DFT results

Q: What does LDA give for Pb3SnTi2O9 (Cm) (-0.5% uniaxial strain along [010])?
A: The lattice constant b is 5.527 Å.

Q: What does GLLB-SC give for Ga$_{3}$AlPAs$_{3}$ (Cm) (+2.4% (010) biaxial strain)?
A: The mean electron effective mass is 0.08 m_e.

Task: estimate the PW91 result for CaF2-type cobalt disilicide (+2% (001) biaxial strain).
Answer: calculated band gap 0.00 eV

Task: estimate the MACE-MPA-0 (machine-learned potential) result for Ta3W5 (Pmmm).
Answer: volume 16.8 Å³/atom

Q: What does PBE0 give for 1T-tin diselenide?
A: The calculated smallest direct gap is 2.090 eV.
In the lab, it shows a smallest direct gap of 1.62 eV (CdI2 type (C6), direct transition, optical absorption).

Task: estimate the PBEsol result for a two-dimensional crystal of In$_{3}$GaTe$_{2}$Se$_{2}$.
Answer: hole mass (harmonic mean over directions) 0.235 m_e

Task: estimate the rev-vdW-DF2 result for GeO (germanium monoxide) (Cmc2$_{1}$) (pressurized to 4 GPa).
Answer: lattice constant a 4.413 Å, lattice constant b 4.626 Å, lattice constant c 10.60 Å, density 5.441 g/cm³, mean distance to the nearest neighbour 1.957 Å and shortest distance from O to its first shell of neighbours 1.956 Å

Q: What does HSEsol give for Ge$_{4}$S$_{7}$Se (R3m) (remark: doubtful: the step to a band edge, which was taken from another method's bands, may not hold here)?
A: The calculated smallest direct gap is 0.853 eV.

Q: What does SevenNet-l3i5 (machine-learned potential) give for Zr$_{4}$TiO$_{10}$ (R$\bar{3}$m)?
A: The formation energy is -3.16 eV/atom.

Q: What does PET-OMat-S (machine-learned potential) give for AuCu$_{2}$AsS$_{4}$ (P$\bar{4}$2m)?
A: The elastic constant C44 is 25.50 GPa, the Poisson's ratio (Hill average) is 0.373, the longitudinal speed of sound in a polycrystal is 4.194 km/s, the transverse speed of sound in a polycrystal is 1.885 km/s and the elastic Debye temperature is 233.0 K.

Q: What does PBEsol give for CaPbZrTiO$_{6}$ (P4mm)?
A: The volume is 13.0 Å³/atom.

Task: estimate the PET-OMAD-S+D3(BJ) (machine-learned potential) result for HfPtSe$_{4}$ (P2/m) (+2% (100) biaxial strain).
Answer: volume 21.1 Å³/atom